Simulation summary

## rhombohedral Ta3WC3 [R3m, No. 160]
r²SCAN results
E_form: -0.4 eV per atom

## monoclinic AuBi2S3F [P21/m, No. 11]
r²SCAN results
remark: doubtful
extinction coefficient at 589 nm: 1.907

## Ni2ZnSn4 [R-3m]
HISS results
computed band gap: 0.0 eV

## monoclinic BaSrBi4O12 [C2/m, No. 12], -0.8% (001) biaxial strain
HSE results
computed direct gap Eg,dir: 2.775 eV